DFT results

According to HSE06 ΔSCF on r2SCAN+rVV10 geometries, a surface Hf atom (bonded to 4 F and 4 O; 2.3 Å below the adsorbate-free surface's top heavy atom) beside intact adsorbed EtOH on F-terminated m-HfO$_{2}$($\bar{1}$11) (18.3 F nm⁻²) (coverage 0.76 per nm²) (remark: its lab check passed, but had no case like this; the surface is metastable, as it has a lower form; its calibration, in a metal, may not carry over; a bond of the surface opens; less sure for a transition metal in a compound) has a core-level Hf 4f7/2 binding energy (from the vacuum level of the adsorbate-free surface, calibrated to one measured line) of 24.97 eV.